DFT results

tetragonal CuAlSn2P4 in No. 82 by r2SCAN+rVV10 -> G-modulus 45 GPa, E 115 GPa